Calculated properties

compound & symmetry & case & method & magnetic moment [Bohr magnetons per atom] \\
\hline
BaCo2Si & P63/mmc & ε_biax = -1.2% in the (0001) plane & r2SCAN & 0.80 \\